Simulation summary

1. a-As<sub>47</sub>S<sub>53</sub>: a learned potential density 3.148 g/cm³, number density 36.32 atoms/nm³, mean coordination 2.473
2. amorphous Sn62Si22Mg16 oxide: r²SCAN+rVV10 (remark: a learned potential made the glass) density 5.262 g/cm³, Young's modulus 107 GPa, mean coordination of the cations 5.30, mean bond length 1.988 Å, formation energy -2.14 eV/atom
3. a-Si<sub>0.56</sub>Mg<sub>0.44</sub>O<sub>1.56</sub>: r²SCAN+rVV10 (remark: a learned potential made the glass) density 2.722 g/cm³, Young's modulus 93.2 GPa, mean coordination of the cations 4.34, mean bond length 1.820 Å, formation energy -2.98 eV/atom
4. amorphous Co70B30: r2SCAN (remark: a learned potential made the glass) density 8.079 g/cm³, mean coordination 12.0, mean bond length 2.349 Å, formation energy -0.00995 eV/atom